Simulation summary

Sr4LaBiSe4 [I4/m] by r2SCAN meta-GGA -> E_form -2.1 eV/atom